{"compound": "tantalum pentoxide", "space_group": "Cmmm", "system": "Ru incorporated on the Ta sublattice, 1 out of 8", "method": "PBEsol+U", "total magnetic moment per cell [μB]": 3}
{"compound": "Al₄Ru₅Mo", "space_group": "P4/mmm", "system": "In incorporated on the Al sublattice (8-fold site), 1 out of 16", "method": "TM", "density of states within about 0.4 eV of the Fermi energy [states/eV per atom]": 0.707}
{"compound": "(100) Zn₂MgS₂Se surface", "space_group": "Imm2", "system": "d_slab = 7.8 Å", "method": "DFT (r2SCAN)", "calculated Eg^dir [eV]": 2.979}
{"compound": "(101̄0) MoCoAs₂ surface", "space_group": "P6₃/mmc", "system": "d_slab = 8.9 Å", "method": "hybrid DFT (HSE06)", "density of states within about 0.2 eV of the Fermi energy [states/eV per atom]": 0.534}
{"compound": "WSSe", "space_group": "Pnnm", "system": "neutral W vacancy, calculated in a cell of 24 atoms", "method": "r2SCAN+D3(BJ)", "average outward relaxation of the first-neighbor shell around the defect [Å]": 0.019, "largest host-atom relaxation distance [Å]": 0.471}
{"compound": "Ti₃GeN₂", "space_group": "P6₃/mmc", "method": "DFT (PBEsol)", "density of states within about 0.4 eV of the Fermi energy [states/eV per atom]": 0.448}
{"compound": "SrMgLaIn", "space_group": "F-43m", "system": "(110) surface, 5.6 Å film", "method": "DFT (r2SCAN)", "E_vac − EF [eV]": 2.68}
{"compound": "ScLuS₂Br₂", "system": "neutral Lu vacancy in a sheet, 36 atoms per supercell, pure elements as reference", "method": "SevenNet-l3i5+D3(BJ) (machine-learned potential)", "ΔEf [eV]": 8.16}
{"compound": "BaSrZr2O6", "space_group": "I-42m", "system": "(100) surface, 8.7 Å film", "method": "MACE-MPA-0 (machine-learned potential)", "γ_surf [J/m2]": 1.03}
{"compound": "(010) PdPtMg₃ surface", "space_group": "Cmcm", "system": "d_slab = 15.9 Å", "method": "optPBE-vdW", "remark": "doubtful: it includes the strain energy of another functional's geometry", "γ_surf [J/m2]": 0.69}
{"compound": "Zn₂SiGeP₄", "space_group": "I4̄", "system": "neutral Zn on the Ge site, calculated in a cell of 40 atoms", "method": "r2SCAN+rVV10+SOC", "calculated width of the largest electronic gap close to EF [eV]": 1.340, "calculated E_LUMO − E_HOMO [eV]": 0.000}
{"compound": "Au₄Pt", "space_group": "I4/m", "system": "neutral Au on the Pt site, 30-site supercell, μ_Pt at the Pt-rich limit", "method": "DFT (r2SCAN)", "ΔEf [eV]": -0.16}
{"compound": "SnPdNi₅Sr₂", "space_group": "Cm", "method": "PET-OMat-S (machine-learned potential)", "E_form [eV per atom]": -0.12}
{"compound": "Co5Te6", "space_group": "R-3", "system": "(10-11) surface, 16.2 Å film", "method": "hybrid DFT (HSE06)", "density of states within about 0.2 eV of the Fermi energy [states/eV per atom]": 0.393}
{"compound": "CoSe2", "space_group": "C2/m", "system": "(001) surface, 8.0 Å film", "method": "hybrid DFT (HSE06)", "calculated band gap Eg [eV]": 0.00, "expt.": "bulk CoSe2 (pyrite, Pa-3): band gap = 0 eV (a metal, no gap)"}
{"compound": "Hf₂Al₂Ti₂C₅", "space_group": "R3̄m", "method": "HSE03", "density of states within about 0.4 eV of the Fermi energy [states/eV per atom]": 0.215}
{"compound": "CaZr4Zn5", "space_group": "P4/mmm", "system": "(110) surface, 7.1 Å film", "method": "hybrid DFT (HSE06)", "E_vac − EF [eV]": 3.90}
{"compound": "Ga7NP3As3", "space_group": "Cm", "system": "Sb substituting for P (site 2 of 3), 1 in 9", "method": "mBEEF", "remark": "doubtful: it includes the strain energy of another functional's geometry", "substitution energy [eV]": 1.06}
{"compound": "LaSrO", "space_group": "P1̄", "system": "neutral La vacancy (site 2 of 2), 36 atoms per supercell, pure elements as reference", "method": "vdW-DF2", "remark": "doubtful: it includes the strain energy of another functional's geometry", "ΔEf [eV]": 2.39}
{"compound": "NiInAg₂F₈", "space_group": "P2/m", "system": "neutral F vacancy (next to 1 In and 1 Ni), calculated in a cell of 24 atoms", "method": "DFT (r2SCAN)", "density of states within about 0.4 eV of the Fermi energy [states/eV per atom]": 0.325, "spin polarization P close to the Fermi level [%]": -7.22, "total magnetic moment per cell [μB]": 3.877, "maximum site-projected spin moment [μB]": 1.764}
{"compound": "(112̄0) scandium monoselenide surface", "space_group": "P6̄m2", "system": "d_slab = 5.4 Å", "method": "r2SCAN+rVV10", "γ_surf [J/m2]": 1.06}
{"compound": "GaRbH₂", "space_group": "Pnma", "system": "Ba incorporated on the Rb sublattice, 1 out of 16", "method": "DFT (r2SCAN)", "calculated width of the largest electronic gap close to EF [eV]": 1.673, "calculated E_LUMO − E_HOMO [eV]": 0.000}
{"compound": "KFeAgF6", "space_group": "C2", "system": "neutral F vacancy (site 1 of 3), 27-atom cell, from the pure elements", "method": "hybrid DFT (HSE06)", "ΔEf [eV]": 1.84}
{"compound": "Ga₄Ag₂PdBa", "space_group": "R3̄m", "system": "Cu incorporated on the Pd sublattice, 1 out of 4", "method": "MACE-MPA-0 (machine-learned potential)", "substitution energy [eV]": 1.15}